Simulation summary

Within r2SCAN, Ca2NiAu3Al4 in P-4m2, No. 115 is found to have an electron occupation of the 3d subshell per nickel atom of 9.0, an occupied Ni 3d band center relative to the Fermi level of -1.69 eV, an electron occupation of the 5d subshell per gold atom of 9.6, an occupied Au 5d band center relative to the Fermi level of -5.64 eV, an electron occupation of the 3p subshell per aluminum atom of 2.6 and an occupied Al 3p band center relative to the Fermi level of -3.11 eV.
CdZnGa4S8 in P-4, No. 81 was studied in r2SCAN, where its electron occupation of the 4p subshell per gallium atom equals 1.7, its electron occupation of the 3p subshell per sulfur atom equals 4.7 and its barycentre of the filled part of the S 3p band referenced to the valence band edge Ev equals -2.12 eV.
Within r2SCAN, Hf2ZrRu3 in P-3m1, No. 164 is found to have an electron occupation of the 5d subshell per hafnium atom of 2.8, an occupied Hf 5d band center relative to the Fermi level of -3.07 eV, an electron occupation of the 4d subshell per zirconium atom of 2.9, an occupied Zr 4d band center relative to the Fermi level of -3.06 eV, an electron occupation of the 4d subshell per ruthenium atom of 7.4 and an occupied Ru 4d band center relative to the Fermi level of -2.89 eV.
YPd5Ga in P4/mmm, No. 123 was studied in r2SCAN, where its electron occupation of the 4p subshell per gallium atom equals 2.1 and its occupied Ga 4p band center relative to the Fermi level equals -3.01 eV.
Within r2SCAN+rVV10, PbMgSn2Cl8 in P2/m is found to have an electron occupation of the 3p subshell per chlorine atom of 5.5 and a barycentre of the filled part of the Cl 3p band referenced to the valence band edge Ev of -2.73 eV.
Within r2SCAN, Pd2CuGa in I4/mmm, No. 139 is found to have an electron occupation of the 4p subshell per gallium atom of 2.2 and an occupied Ga 4p band center relative to the Fermi level of -4.11 eV.
Within r2SCAN, Ag3(AsO4)2 in P-1 is found to have an electron occupation of the 2p subshell per oxygen atom of 4.9 and an occupied O 2p band center relative to the Fermi level of -3.63 eV.
CrRuO4 in Cmmm, No. 65 was studied in r2SCAN+U, where its electron occupation of the 3d subshell per chromium atom equals 4.0, its occupied Cr 3d band center relative to the Fermi level equals -2.93 eV, its electron occupation of the 4d subshell per ruthenium atom equals 5.7, its occupied Ru 4d band center relative to the Fermi level equals -4.10 eV, its electron occupation of the 2p subshell per oxygen atom equals 4.8 and its occupied O 2p band center relative to the Fermi level equals -4.15 eV.
Within r2SCAN+rVV10, KAg2RhCl6 in R-3 is found to have an electron occupation of the 3p subshell per potassium atom of 6.0, a barycentre of the filled part of the K 3p band referenced to the valence band edge Ev of -12.65 eV, an electron occupation of the 4d subshell per silver atom of 9.9, a barycentre of the filled part of the Ag 4d band referenced to the valence band edge Ev of -1.63 eV, an electron occupation of the 4d subshell per rhodium atom of 7.6 and a barycentre of the filled part of the Rh 4d band referenced to the valence band edge Ev of -2.37 eV.
ThZr2F12 in C2/m, No. 12 was studied in r2SCAN, where its electron occupation of the 6d subshell per thorium atom equals 1.1, its barycentre of the filled part of the Th 6d band referenced to the valence band edge Ev equals -2.93 eV, its electron occupation of the 5f subshell per thorium atom equals 0.5, its barycentre of the filled part of the Th 5f band referenced to the valence band edge Ev equals -2.04 eV, its electron occupation of the 4d subshell per zirconium atom equals 1.4 and its barycentre of the filled part of the Zr 4d band referenced to the valence band edge Ev equals -3.03 eV.
Within r2SCAN+rVV10, C13H19NO4S in P21, No. 4 is found to have an electron occupation of the 2p subshell per carbon atom of 2.8, a barycentre of the filled part of the C 2p band referenced to the valence band edge Ev of -4.91 eV, an electron occupation of the 1s subshell per hydrogen atom of 0.7, a barycentre of the filled part of the H 1s band referenced to the valence band edge Ev of -5.00 eV, an electron occupation of the 2p subshell per oxygen atom of 4.6 and a barycentre of the filled part of the O 2p band referenced to the valence band edge Ev of -3.86 eV.
Within r2SCAN+rVV10, Sn5SbSe4 in I4/m, No. 87 is found to have an electron occupation of the 5s subshell per tin atom of 1.8, an occupied Sn 5s band center relative to the Fermi level of -6.24 eV, an electron occupation of the 5p subshell per tin atom of 1.9, an electron occupation of the 5s subshell per antimony atom of 1.6, an occupied Sb 5s band center relative to the Fermi level of -9.39 eV and an electron occupation of the 5p subshell per antimony atom of 3.5.
Nb5CuSn3 in P63/mcm, No. 193 was studied in r2SCAN, where its electron occupation of the 4d subshell per niobium atom equals 4.4, its occupied Nb 4d band center relative to the Fermi level equals -2.34 eV, its electron occupation of the 3d subshell per copper atom equals 9.6, its occupied Cu 3d band center relative to the Fermi level equals -3.45 eV, its electron occupation of the 5s subshell per tin atom equals 1.2 and its occupied Sn 5s band center relative to the Fermi level equals -8.45 eV.
Within r2SCAN, AgBS4O14 in P21/c, No. 14 is found to have an electron occupation of the 4d subshell per silver atom of 9.9, a barycentre of the filled part of the Ag 4d band referenced to the valence band edge Ev of -0.32 eV, an electron occupation of the 2p subshell per boron atom of 1.0, a barycentre of the filled part of the B 2p band referenced to the valence band edge Ev of -8.51 eV, an electron occupation of the 3p subshell per sulfur atom of 1.2 and a barycentre of the filled part of the S 3p band referenced to the valence band edge Ev of -7.12 eV.
Hf3Ti2In in Cmmm, No. 65 was studied in r2SCAN, where its electron occupation of the 5d subshell per hafnium atom equals 3.1, its occupied Hf 5d band center relative to the Fermi level equals -1.49 eV, its electron occupation of the 3d subshell per titanium atom equals 2.8, its occupied Ti 3d band center relative to the Fermi level equals -1.10 eV, its electron occupation of the 5s subshell per indium atom equals 1.1 and its occupied In 5s band center relative to the Fermi level equals -6.30 eV.
Within r2SCAN, Ba3Pd4Ge4 in Immm, No. 71 is found to have an electron occupation of the 5p subshell per barium atom of 6.0, an occupied Ba 5p band center relative to the Fermi level of -13.47 eV, an electron occupation of the 4d subshell per palladium atom of 9.4, an occupied Pd 4d band center relative to the Fermi level of -3.14 eV, an electron occupation of the 4s subshell per germanium atom of 1.6 and an occupied Ge 4s band center relative to the Fermi level of -8.49 eV.
LaAu2Ga in P63/mmc, No. 194 was studied in r2SCAN, where its electron occupation of the 4s subshell per gallium atom equals 1.4, its occupied Ga 4s band center relative to the Fermi level equals -6.39 eV, its electron occupation of the 4p subshell per gallium atom equals 2.3 and its occupied Ga 4p band center relative to the Fermi level equals -2.85 eV.
Within r2SCAN+rVV10, RbHg2PaBr6 in P21/c, No. 14 is found to have an electron occupation of the 4p subshell per rubidium atom of 6.0, a barycentre of the filled part of the Rb 4p band referenced to the valence band edge Ev of -10.37 eV, an electron occupation of the 5d subshell per mercury atom of 10, a barycentre of the filled part of the Hg 5d band referenced to the valence band edge Ev of -4.33 eV, an electron occupation of the 6d subshell per protactinium atom of 2.6 and an electron occupation of the 5f subshell per protactinium atom of 1.6.
Within r2SCAN, Cs2RbPa2O7 in I4/mmm, No. 139 is found to have an electron occupation of the 5f subshell per protactinium atom of 1.6, an occupied Pa 5f band center relative to the Fermi level of -1.43 eV, an electron occupation of the 2p subshell per oxygen atom of 4.7 and an occupied O 2p band center relative to the Fermi level of -1.57 eV.
Within r2SCAN+rVV10, C19H17NO2 in P-1 is found to have an electron occupation of the 2p subshell per nitrogen atom of 3.5 and a barycentre of the filled part of the N 2p band referenced to the valence band edge Ev of -6.51 eV.
Within r2SCAN+rVV10, C16H28Cl6MnN4 in P-1, No. 2 is found to have an electron occupation of the 2p subshell per nitrogen atom of 3.7, a barycentre of the filled part of the N 2p band referenced to the valence band edge Ev of -8.72 eV, an electron occupation of the 1s subshell per hydrogen atom of 0.6, a barycentre of the filled part of the H 1s band referenced to the valence band edge Ev of -6.99 eV, an electron occupation of the 3d subshell per manganese atom of 5.2 and a barycentre of the filled part of the Mn 3d band referenced to the valence band edge Ev of -2.00 eV.
cesium trifluorostannate in Pnma, No. 62 was studied in r2SCAN, where its electron occupation of the 2p subshell per fluorine atom equals 5.7 and its barycentre of the filled part of the F 2p band referenced to the valence band edge Ev equals -3.48 eV.
Within r2SCAN, Zn2Ti2SnO7 in Cmc21, No. 36 is found to have an electron occupation of the 3d subshell per zinc atom of 9.9, a barycentre of the filled part of the Zn 3d band referenced to the valence band edge Ev of -5.21 eV, an electron occupation of the 3d subshell per titanium atom of 2.1, a barycentre of the filled part of the Ti 3d band referenced to the valence band edge Ev of -3.75 eV, an electron occupation of the 5s subshell per tin atom of 1.7 and a barycentre of the filled part of the Sn 5s band referenced to the valence band edge Ev of -3.70 eV.
Within r2SCAN, Hf2NiRhCu2Al2 in P-4m2 is found to have an electron occupation of the 3d subshell per copper atom of 9.7, an occupied Cu 3d band center relative to the Fermi level of -3.67 eV, an electron occupation of the 3p subshell per aluminum atom of 2.6 and an occupied Al 3p band center relative to the Fermi level of -3.32 eV.
Within r2SCAN, HfTi3Zn2 in P4mm is found to have an electron occupation of the 5d subshell per hafnium atom of 3.3, an occupied Hf 5d band center relative to the Fermi level of -1.78 eV, an electron occupation of the 3d subshell per titanium atom of 3.0, an occupied Ti 3d band center relative to the Fermi level of -1.36 eV, an electron occupation of the 3d subshell per zinc atom of 9.9 and an occupied Zn 3d band center relative to the Fermi level of -7.32 eV.
Tl4PaU3S12 in Im-3m was studied in r2SCAN+rVV10, where its electron occupation of the 6s subshell per thallium atom equals 2.0, its barycentre of the filled part of the Tl 6s band referenced to the valence band edge Ev equals -4.15 eV, its electron occupation of the 6p subshell per thallium atom equals 0.6, its electron occupation of the 6d subshell per protactinium atom equals 2.8, its electron occupation of the 5f subshell per protactinium atom equals 1.7 and its barycentre of the filled part of the Pa 5f band referenced to the valence band edge Ev equals -1.65 eV.
yttrium dioxycarbonate in Ama2, No. 40 was studied in r2SCAN, where its electron occupation of the 4d subshell per yttrium atom equals 1.2, its barycentre of the filled part of the Y 4d band referenced to the valence band edge Ev equals -2.31 eV, its electron occupation of the 2p subshell per carbon atom equals 1.4, its barycentre of the filled part of the C 2p band referenced to the valence band edge Ev equals -6.31 eV, its electron occupation of the 2p subshell per oxygen atom equals 4.8 and its barycentre of the filled part of the O 2p band referenced to the valence band edge Ev equals -2.38 eV.
Within r2SCAN, Hf4RuZn3 in P4/mmm is found to have an electron occupation of the 5d subshell per hafnium atom of 3.4, an occupied Hf 5d band center relative to the Fermi level of -2.33 eV, an electron occupation of the 4d subshell per ruthenium atom of 7.3, an occupied Ru 4d band center relative to the Fermi level of -3.08 eV, an electron occupation of the 3d subshell per zinc atom of 9.9 and an occupied Zn 3d band center relative to the Fermi level of -7.52 eV.
BaAuGa in P63/mmc, No. 194 was studied in r2SCAN, where its electron occupation of the 5p subshell per barium atom equals 6.0, its occupied Ba 5p band center relative to the Fermi level equals -13.82 eV, its electron occupation of the 5d subshell per gold atom equals 9.7, its occupied Au 5d band center relative to the Fermi level equals -4.73 eV, its electron occupation of the 4s subshell per gallium atom equals 1.6 and its occupied Ga 4s band center relative to the Fermi level equals -6.01 eV.
Within r2SCAN, ZnGaSn2 in R3m, No. 160 is found to have an electron occupation of the 3d subshell per zinc atom of 10, an occupied Zn 3d band center relative to the Fermi level of -7.72 eV, an electron occupation of the 4s subshell per gallium atom of 1.3, an occupied Ga 4s band center relative to the Fermi level of -5.95 eV, an electron occupation of the 4p subshell per gallium atom of 2.0 and an occupied Ga 4p band center relative to the Fermi level of -3.99 eV.
Within r2SCAN, K3Fe2H9 in P63/mmc is found to have an electron occupation of the 3p subshell per potassium atom of 6.0, a barycentre of the filled part of the K 3p band referenced to the valence band edge Ev of -13.92 eV, an electron occupation of the 3d subshell per iron atom of 6.8, a barycentre of the filled part of the Fe 3d band referenced to the valence band edge Ev of -2.00 eV, an electron occupation of the 1s subshell per hydrogen atom of 1.3 and a barycentre of the filled part of the H 1s band referenced to the valence band edge Ev of -3.52 eV.
Within r2SCAN+U, KVO(PO4) in P212121 is found to have an electron occupation of the 3p subshell per potassium atom of 6.0, a barycentre of the filled part of the K 3p band referenced to the valence band edge Ev of -12.02 eV, an electron occupation of the 3d subshell per vanadium atom of 3.0, a barycentre of the filled part of the V 3d band referenced to the valence band edge Ev of -3.08 eV, an electron occupation of the 3p subshell per phosphorus atom of 1.0 and a barycentre of the filled part of the P 3p band referenced to the valence band edge Ev of -6.46 eV.